According to DFT-PBEsol, an Al-on-Zn substitution (Al(Zn)) in ordered Mg0.75Zn0.25O (space group No. 221) (1 in 4) (remark: doubtful) has a net spin moment of the cell of 0.335 μB and a largest spin moment on one atom of 0.018 μB. According to DFT-PBEsol, a neutral missing Sn atom (v(Sn)) (site 2 of 3) in ordered Sn0.375Ge0.625 (space group No. 156) (32-atom cell) has a calculated gap between filled and empty levels of 0.000 eV. According to SevenNet-l3i5 (machine-learned potential), an O-on-N substitution (O(N)) (site 4 of 4) in hafnium zirconium nitride (HfZr2N3) (space group No. 164) (1 in 18) has a substitution energy of -1.8 eV. At the DFT-PBE level, ordered Cd0.25Zn0.75O (space group No. 6) (under -1.5% of biaxial strain in the (001) plane (on the ordered crystal's own axes)) shows a lattice constant a of 5.370 Å, a lattice constant b of 3.305 Å and a lattice constant c of 5.954 Å. According to revPBE+D3(BJ), a neutral Se vacancy (site 1 of 3) in Cd4Se3Te (space group P3m1) (32-atom cell, from the pure elements) (remark: doubtful: it includes the strain energy of another functional's geometry) has a defect formation energy of 3.1 eV. At the DFT-PBE level, an Au-on-Os substitution (Au(Os)) in Cr3Si-type Mo3Os (1 in 8) shows a density of states within about 0.4 eV of the Fermi level of 0.943 states/eV per atom. According to DFT-PBE, a neutral missing Ta atom (v(Ta)) in titanium niobium tantalum carbide (TiNb2TaC4) (space group No. 10) (32-atom cell, from the pure elements) has a defect formation energy of 5.3 eV. According to DFT-PBE, the (010) surface of monoclinic HfO2 (space group P21/c) (7.7 Å film) (remark: doubtful: the cell's symmetry or starting geometry may have kept it from a lower structure) has an ionization potential of 3.7 eV. At the DFT (LDA) level, In4Al2P3As3 (space group No. 8) shows a volume of 25 Å³ per atom. At the DFT-PBEsol level, yttrium thorium phosphide (YThP4) (space group No. 31) (remark: doubtful: the cell and its end members may not have kept one structure) shows an energy of mixing from ThP2 and YP2 in the Pnma structure of 28.63 meV/atom. According to r²SCAN+D4, a (010)-oriented AuAlAsBr surface (space group No. 9) (13.7 Å film) has an ionization potential of 5.5 eV. According to AM05, a neutral missing Ge atom (v(Ge)) (site 5 of 6) in Ge3C (space group No. 156) (32-atom cell) has a density of states within about 0.4 eV of the Fermi level of 0.204 states/eV per atom.